First-principles data

Formula; Symmetry; System; Method; Remark; Result
ordered Na₀.₈Li₀.₂H; I4/mmm, No. 139; -; PET-MAD-S 1.6 (machine-learned potential); -; bulk modulus 22 GPa
CuSnP₂; I4̄2d, No. 122; -; PBEsol; doubtful: it includes the strain energy of another functional's geometry; energy of formation -0.01 eV/atom
ordered W₀.₅Mo₀.₅O₃; Imma, No. 74; +1.5% uniaxial strain parallel to [010]; r2SCAN; -; "longest distance from Mo to its first shell of neighbours 1.921 Å; mean transverse strain -0.331 %"
CaCu₂O₂; I4₁/amd, No. 141; -; PBE; -; static permittivity 45.8